compound  space group  system  method  remark  result  measured
Σ17(223) symmetric tilt grain boundary with rotation axis [11̄0] in bcc tungsten  -  -  RPBE  the same calculation in r2SCAN missed its lab check  grain boundary energy per unit area 2.176 J/m2  -
Si–N bond cleavage in the silicon nitride cluster model Si(NH₂)₃-NHSiH₃ by two HF molecules in aqueous solution  -  3 extra explicit H2O, [preassociated etchant] = 1 M, associative mechanism  ωB97M-V/SMD//B3LYP-D4  this method missed its lab check  E_elec(PC) rel. to isolated reactants -186.3 kJ mol⁻¹  -
Ir(MeCp)(cod)–purge–O₂–purge–H₂–purge cycle for thermal ALD of Ir on Ir(111)  -  doses: 10 Pa for 2 s then 100 Pa for 10 s then 100 Pa for 10 s, with 5 s purges, cod: 1,5-cyclooctadiene  a mean-field microkinetic model on rev-vdW-DF2 (worse than guessing on published processes)  this model missed its lab check; the model has no sink for the precursor's carbon, so any that stays limits growth; self-limited growth  net Ir loading per cycle at T = 300 °C 0.88 atoms/nm²  -
ZrN  Fm-3m  free-standing 0.62 nm diameter [111] nanowire, 20 atoms per repeat, as Zr10N10  RPBE on rescaled r2SCAN geometries  -  calculated energy gap 0.14 eV  undoped ZrN (NaCl type, Fm-3m): band gap = 0 eV (a metal, no gap)
nitrogen incorporated in place of oxygen in an amorphous Ga-Zn-O network (Ga-to-Zn ratio of 1 to 1)  -  for EF at the conduction band minimum and ½N₂ and ½O₂ reservoirs, at the oxygen site formerly bound to gallium at 1.84 and 1.89 Å and zinc at 1.91 Å  r2SCAN  a learned potential made the glass; not checked against measurements, and a related check on crystals missed; a single hole may be bound too weakly; one site in one model  formation energy in charge state 0 4.16 eV  -
oxygen vacancy in a stack of a-Al₂O₃ between two TaN(001) electrodes  -  distance to the outermost electrode plane 2.1 Å, interface 2, neighbours: 3 Al, 1 Ta, sheet density 8.0×10¹³ cm⁻²  PBEsol  one site in one model; the defect moves or rebonds away from this site; not checked against measurements  E_form (EF = electrode Fermi level, μ referenced to molecular O₂) 4.53 eV; O transfer energy from this site to the nearer interface (negative = favourable) -0.68 eV  -
CH₃NC(CH₃)NCH₂ on Ni/Si-terminated NiSi(111)  -  -  rev-vdW-DF2  -  ΔE_ZPE,ads 0.1 eV; net Bader charge of the adsorbate -1.49 e; change in work function due to adsorption of one adsorbate per 1.16 nm² -1.22 eV; largest harmonic frequency of the adsorbed species 3070 cm-1  -
gaseous WSF2  -  name: difluorosulfidotungsten  binary-encounter-Bethe (BEB) theory on Hartree-Fock orbitals with an ωB97M-V threshold  not checked against measurements; Hartree-Fock's electronic state may differ from DFT's  total electron-impact ionization cross section Q_ion(10 eV) 0.162 Å²; total electron-impact ionization cross section Q_ion(12 eV) 0.627 Å²; total electron-impact ionization cross section Q_ion(15 eV) 1.87 Å²; total electron-impact ionization cross section Q_ion(20 eV) 3.70 Å²; total electron-impact ionization cross section Q_ion(30 eV) 6.60 Å²; total electron-impact ionization cross section Q_ion(50 eV) 8.98 Å²  -